- rocksalt ScSe (space group Fm3̄m, cubic), (001) in-plane biaxial strain of +2%, no out-of-plane cell relaxation: DFT-LDA density of states within about 0.2 eV of the Fermi energy 0.615 states/eV per atom, avg. Fermi velocity v_F 6.445 10⁵ m/s, strain energy 11.73 meV per atom, average in-plane stress (σ_xx + σ_yy)/2 (tensile > 0) 4.776 GPa
- FeNiSi₂ (space group P4/mmm, tetragonal): r2SCAN+SOC density of states within about 0.2 eV of the Fermi energy 0.285 states/eV per atom, largest local magnetic moment (spin contribution) 1.362 μB, maximum absolute local orbital moment 0.012 μB
- ErScO₂ (space group R3̄m, rhombohedral): WC density of states within about 0.2 eV of the Fermi energy 3.826 states/eV per atom, avg. Fermi velocity v_F 0.380 10⁵ m/s, spin polarisation in the vicinity of the Fermi level -95.15 %, largest local magnetic moment (spin contribution) 2.635 μB
- SrCuSi (space group P4/nmm, tetragonal), same cell size and shape as SrIrSi: DFT-LDA (remark: doubtful: it relaxed to a cell whose proportions differ from the given one's by over 8%) density of states within about 0.2 eV of the Fermi energy 0.505 states/eV per atom